DFT results

DFT (PBE) run on HfZr2SiO8 in Pmm2 finished: ΔE_f = -2.96 eV/atom
DFT (PBE) run on Zr3NiSi3 in C2/m finished: ΔE_f = -0.94 eV/atom
DFT (PBEsol) run on Hg₂Zn₂P₂BrCl in P3m1 finished: ΔE_f = -0.29 eV/atom
r2SCAN meta-GGA run on WVS₃Se in P3m1 (remark: doubtful: it includes the strain energy of another functional's geometry) finished: ΔE_f = -0.90 eV/atom